Computed values

crystal, system, method, remark, result
all-amorphous HfO2-on-InGaZn4O7 stack, Zn atom (bonded to 4 O at 1.94 to 2.19 Å; 2.5 Å from the defect's centre; 1.1 Å into the amorphous InGaZn4O7 from the interface) at an O vacancy with added H (charge +3; 1.0 Å into the amorphous HfO2 from the interface) in a stack, HSE06, one small model of the interface; includes a wider rearrangement of the stack; atoms move off their sites; the passivant doesn't stay bonded at the defect, ground-state IAO charge of Zn 1.49 e
a Si dangling bond (backed by three C) with added O near the interface of SiO2 on the polar faces of 4H-SiC (model 3), "0.7 Å into the 4H-SiC from interface 1, the Si face, (0001), of 4H-SiC against SiO2", TASK, one site in one model; shallow levels aren't counted; a lower structure may be missing, stable charge state q at EF = EV (4H-SiC) 0.00 e; stable charge state at the CBM of 4H-SiC -1 e